Calculated properties

Formula, Case, Theory, Remark, Peak restoring force on the HF group [eV/Å], Δz of HF at F_max [Å], "θ of ejected HF (from the normal, on clearing the surface) [°]", Translational kinetic energy of HF parallel to the surface at the moment of escape [eV], Rotation-vibration kinetic energy of the HF fragment as it breaks free of the surface [eV], Instantaneous kinetic energy of the substrate atoms as the HF breaks clear [eV]
"rearranged form of amorphous HfO2 with F, then modified (added HF: 5.0 per nm²)", "recoil ejection of HF from the surface, recoil: 1.587 eV to whole HF, direction: outward normal, surface attachment: 1 F-Hf bond, depth of group's F below highest atom: 2.49 Å, cell: 1.19 nm², temperature: 0 K, one trajectory", r2SCAN molecular dynamics, "may be off, as the trajectory didn't conserve energy well; a learned potential made the glass", 0.74, 0.390, 48, 0.27, 0.01, 0.11